Simulation summary

Task: estimate the rev-vdW-DF2 result for an ordered monolayer of the phosphonic acid C12H27O3P (R-PO(OH)2 → RPO3H* + H*, R = dodecyl, H* on a surface anion) on adsorbate-free rutile-type SnO₂(110) (2-molecule cell, 4.66 molecules/nm²) (remark: this kind of calculation missed its lab check; sensitive to the slab's thickness; such changes were mostly too negative; not every molecule is bonded to the surface).
Answer: change in work function on coating (the step in the vacuum level, with no band bending) -2.10 eV

Task: estimate the rev-vdW-DF2 result for an ordered monolayer of the thiol C12H23F3S (R-SH → RS* + ½ H2, R = 12,12,12-trifluorododecyl) on bare Ir(111) (3.14 molecules per nm², 1 per cell) (remark: this kind of calculation missed its lab check; such changes were mostly too negative).
Answer: change in work function on coating -0.67 eV

Q: What does r²SCAN+rVV10 on rev-vdW-DF2 geometries give for an ordered monolayer of the amine C18H39N (R-NH2 → RNH2*, R = octadecyl) on clean Ta(110) (2-molecule cell, 3.72 molecules/nm²) (remark: this kind of calculation missed its lab check; such changes were mostly too negative)?
A: The change in work function on coating is -2.74 eV.

Q: What does BEEF-vdW on rev-vdW-DF2 geometries give for an ordered monolayer of the sulfonic acid C6H6O3S (R-SO3H → RSO3* + ½ H2, R = phenyl) on clean Al(111) (1-molecule cell, 3.63 molecules/nm²) (remark: this kind of calculation missed its lab check; such changes were mostly too negative; a thicker slab binds a little more weakly)?
A: The change in work function on coating is -1.41 eV.

Task: estimate the r²SCAN+rVV10 on rev-vdW-DF2 geometries result for an ordered monolayer of the alcohol C18H38O (R-OH → RO* + ½ H2, R = octadecyl) on clean Rh(111) (2-molecule cell, 4.6 molecules/nm²) (remark: this kind of calculation missed its lab check; such changes were mostly too negative).
Answer: change in work function on coating -1.38 eV

Task: estimate the BEEF-vdW on rev-vdW-DF2 geometries result for an ordered monolayer of the silanetriol C6H8O3Si (O-H* + R-Si(OH)3 → O-Si(OH)2R* + H2O, R = phenyl) on hydroxylated m-ZrO₂(1̄11), 4.5 bridging OH groups per nm² (1-molecule cell, 2.25 molecules/nm²) (remark: this kind of calculation missed its lab check; such changes were mostly too negative; the silanes aren't cross-linked; protons moved, so the layer isn't quite the equation's product; includes a rearrangement of the surface).
Answer: change in work function on coating (the step in the vacuum level, with no band bending) -0.58 eV

Q: What does r²SCAN+rVV10 on rev-vdW-DF2 geometries give for an ordered monolayer of the alkyne C8H6 (R-C≡CH → RCC* + ½ H2, R = phenyl) on pristine RuAl(110) (2-molecule cell, 3.99 molecules/nm²) (remark: this kind of calculation missed its lab check; r2SCAN+rVV10's magnetism here may be an artefact; such changes were mostly too negative)?
A: The change in work function on coating is -1.24 eV.

Q: What does r²SCAN+rVV10 on rev-vdW-DF2 geometries give for an ordered monolayer of the phosphonic acid C6H6F9O3P (R-PO(OH)2 → RPO3H* + ½ H2, R = 1H,1H,2H,2H-perfluorohexyl) on bare Au(111) (2.29 molecules per nm², 1 per cell) (remark: this kind of calculation missed its lab check; such changes were mostly too negative; without the herringbone reconstruction)?
A: The change in work function on coating is 0.76 eV.

Task: estimate the BEEF-vdW on rev-vdW-DF2 geometries result for an ordered monolayer of the thiol C11H22S (R-SH → RS* + ½ H2, R = undec-10-enyl) on pristine TiN(100) (2-molecule cell, 4.48 molecules/nm²) (remark: this kind of calculation missed its lab check; such changes were mostly too negative).
Answer: change in work function on coating 1.62 eV

Task: estimate the BEEF-vdW on rev-vdW-DF2 geometries result for an ordered monolayer of the alcohol C4H10O (R-OH → RO* + ½ H2, R = butyl) on clean Pt(111) (1-molecule cell, 5 molecules/nm²) (remark: this kind of calculation missed its lab check; such changes were mostly too negative).
Answer: change in work function on coating -1.08 eV